Computed values

Zn(N₃)₂ [I4̄2d, no. 122] by r2SCAN → computed band gap 4.15 eV
PaNi [Cmcm] by PBEsol → phonon-limited resistivity at 300 K 23.2 μΩ cm